LuMg2TaN4 (P2/c) was studied in hybrid DFT (HSE06), where its Heyd–Scuseria–Ernzerhof (HSE06) energy gap Eg equals 1.74 eV.